Calculated properties

surface-fluorinated monoclinic ZrO2(-111) (F coverage: 18.0 atoms/nm²), reaction Zr(OCH3)2* + F* + Si(CH3)3(OCH3)(g) → Zr(OCH3)3* + SiF(CH3)3(g) at a top Zr atom (originally bonded to 6 F; already out on the surface, 6.4 Å from its lattice site), rebuilt surface geometry, in-plane cell area 1.33 nm²; ωB97M-V//r2SCAN+rVV10 (remark: not checked against measurements; includes a rearrangement of the surface; the surface has many rebuilt forms, and lower ones may exist; the surface is metastable, as it has a lower form); ΔE of ligand uptake -0.30 eV
(-111) facet of HfF4, reaction HfH3* + F* + H2(g) → HfH4* + HF(g) at a top Hf atom (originally bonded to 6 F), 1.78 nm² slab cell; RPBE//r2SCAN+rVV10 (remark: not checked against measurements); ΔE of ligand uptake 2.13 eV
α-AlF3(01-12), 5c site, reaction Al(OiPr)2* + F* + iPrOH(g) → Al(OiPr)3* + HF(g) at a top Al atom (originally bonded to 5 F), 1.92 nm² slab cell; RPBE//r2SCAN+rVV10 (remark: not checked against measurements; a state may be metastable); ΔE of ligand uptake 0.94 eV
fluorinated α-Al2O3(0001), with 10.2 F per nm², reaction Al(CF3COO)2* + F* + CF3COOH(g) → Al(CF3COO)3* + HF(g) at a top Al atom (originally bonded to 3 F and 3 O), in a rebuilt form of the surface, 1.37 nm² cell; RPBE//r2SCAN+rVV10 (remark: not checked against measurements; a state may be metastable; the surface has many rebuilt forms, and lower ones may exist); ΔE of ligand uptake 0.99 eV
GaF3(01-12) with one added GaF3 unit, reaction Ga(NMe2)* + F* + Ga(NMe2)3(g) → Ga(NMe2)2* + GaF(NMe2)2(g) at the added Ga atom (originally bonded to 6 F), 2.01 nm² cell; rev-vdW-DF2//r2SCAN+rVV10 (remark: not checked against measurements; a state may be metastable); ΔE of ligand uptake -1.05 eV
5-coordinated surface site of ScF3 (100), reaction Sc(NMe3)* + NMe3(g) → Sc(NMe3)2* at a top Sc atom (originally bonded to 5 F), 1.62 nm² slab cell; RPBE//r2SCAN+rVV10 (remark: not checked against measurements; a state may be metastable; includes a rearrangement of the surface); ΔE of ligand uptake 2.22 eV